formula & space group & case & functional & remark & result & observed \\
\hline
Zr$_{5}$C$_{2}$N$_{3}$ & R$\bar{3}$m & hafnium on the zirconium site (Hf$_{Zr}$) (site 3 of 3), doped with 6.67% hafnium & GGA-PBEsol & - & lattice constant a 3.257 Å; lattice constant c 39.74 Å; mean distance from the doped site to its 6 nearest neighbours 2.238 Å; change in volume per atom -0.246 % & - \\
W$_{2}$SSe$_{2}$Te & P3m1 & - & r²SCAN+D3(BJ) & - & lattice constant a 3.321 Å; lattice constant c 13.15 Å & - \\
InSbNi$_{2}$O$_{6}$ & R3 & zinc on the nickel site (Zn$_{Ni}$) (site 1 of 2), doped with 25% zinc & GGA-PBE & not the ground state & lattice constant a 5.309 Å; lattice constant c 14.19 Å; mean distance from the doped site to its 6 nearest neighbours 2.153 Å; change in volume per atom 0.881 % & - \\
hafnium ditelluride & P$\bar{3}$m1 & - & PBE+D3(BJ) & - & lattice constant a 3.882 Å; lattice constant c 6.560 Å; density 8.410 g/cm³; mean distance to the nearest neighbour 2.870 Å; mean distance from Te to its 3 nearest neighbours 2.870 Å & a = 3.95, c = 6.66 Å (hexagonal) \\
beta-AuSe & C2/m & Sb substituting for Se, 1 in 18 & PBE+D3(BJ) & doubtful & lattice constant a 7.515 Å; lattice constant c 6.605 Å; change in volume per atom -1.314 % & - \\
SnSi$_{2}$CGe$_{2}$ & P1 & nitrogen on the carbon site (N$_{C}$) (3-fold site), 1-in-6 replacement & r²SCAN & - & lattice constant a 3.694 Å; lattice constant b 7.705 Å; lattice constant c 8.502 Å; mean distance from the doped site to its 3 nearest neighbours 1.893 Å; change in volume per atom 0.008 % & - \\
NbSSe & - & Te substituting for Se in a sheet, 1 in 12 & GGA-PBEsol & - & lattice constant a 3.363 Å; height between the outermost atoms 3.553 Å; mean distance from the doped site to its 3 nearest neighbours 2.789 Å; change in area per atom 0.330 % & - \\
Ca-Ga compound Ca$_{3}$Ga$_{8}$ & C2/m & tin on the gallium site (Sn$_{Ga}$) (site 2 of 4), 1-in-24 replacement & GGA-PBEsol & - & lattice constant a 6.038 Å; lattice constant b 25.46 Å; lattice constant c 4.254 Å; mean distance from the doped site to its 3 nearest neighbours 2.594 Å; change in volume per atom 1.841 % & - \\
Au2In3Sb & R3m & Zn substituting for Au (next to 5 In and 3 Sb), 1 in 8 & GGA-PBEsol & - & lattice constant a 4.633 Å; lattice constant c 23.12 Å; mean distance from the doped site to its 8 nearest neighbours 2.864 Å; change in volume per atom -0.155 % & - \\
WGeSi & P4/mmm & - & GGA-PBEsol & - & lattice constant a 3.255 Å; lattice constant c 8.009 Å & - \\
WMoS2Te2 & P3m1 & Sb substituting for S (next to 3 Mo), 25% Sb & PBE+D3(BJ) & - & lattice constant a 3.319 Å; lattice constant c 13.21 Å; mean distance from the doped site to its 3 nearest neighbours 2.824 Å; change in volume per atom 3.253 % & - \\
boron thiophosphate & I222 & germanium on the phosphorus site (Ge$_{P}$), doped with 16.7% germanium & PBE+D3(BJ) & - & lattice constant a 5.277 Å; lattice constant b 5.324 Å; lattice constant c 9.034 Å; mean distance from the doped site to its 4 nearest neighbours 2.217 Å; change in volume per atom 0.472 % & - \\
MgCdSSe & Pmm2 & bromine on the selenium site (Br$_{Se}$), 1-in-8 replacement & GGA-PBEsol & - & lattice constant a 4.165 Å; lattice constant b 4.205 Å; lattice constant c 5.877 Å; mean distance from the doped site to its 4 nearest neighbours 2.811 Å; change in volume per atom 1.782 % & - \\
SnSiO$_{4}$ & Cmmm & nitrogen on the oxygen site (N$_{O}$) (4-fold site), 1-in-16 replacement & GGA-PBEsol & - & lattice constant a 6.290 Å; lattice constant b 6.459 Å; lattice constant c 2.965 Å; mean distance from the doped site to its 4 nearest neighbours 2.052 Å; change in volume per atom 0.877 % & - \\
CoNiGeSi & Pmc21 & - & GGA-PBEsol & - & lattice constant a 3.238 Å; lattice constant b 5.781 Å; lattice constant c 5.227 Å; density 7.412 g/cm³; mean distance to the nearest neighbour 2.279 Å; shortest distance between two atoms 2.245 Å & - \\
tungsten molybdenum sulfide (WMo$_{3}$S$_{8}$) & P$\bar{6}$m2 & gallium on the tungsten site (Ga$_{W}$), 1-in-4 replacement & PBE+D3(BJ) & - & lattice constant a 3.172 Å; lattice constant c 24.01 Å; mean distance from the doped site to its 6 nearest neighbours 2.429 Å; change in volume per atom 0.791 % & - \\